When MnS (I-4m2, #119) is calculated with GGA-PBEsol, the largest atomic spin magnetic moment is 3.890 μ_B. In the lab, MnS (α, Fm-3m) shows an ordered moment of 5 μB (for Mn, low temperature, neutron diffraction).